Simulation summary

crystal  case  method  remark  result
Pca2₁ ZrO2 with 3.12% Gd on cation sites and 1.56% F on anion sites  mechanically free, single SQS configuration Zr31GdO63F, uniform polarization flip, spacer layers turn polar and polar layers turn into spacers  r2SCAN+rVV10  not checked against measurements  ΔEsw (switching barrier) 47.5 meV per formula unit; total energy change on polarization reversal with the dopant configuration frozen 15.3 meV per formula unit; Ps along c (ΔP/2) 52.2 μC/cm²
polar orthorhombic (Pca21) ZrO2 with Sr on 3.12% of the cation sites and compensating vacancies on 1.56% of the O sites  -2% biaxially strained (111) film, disorder represented by a single Zr31SrO63 SQS, concerted polarization flip, polar and spacer layers exchanging roles  HSE06 on r2SCAN+rVV10 geometries  not checked against measurements  ΔEsw (switching barrier) 32.8 meV per formula unit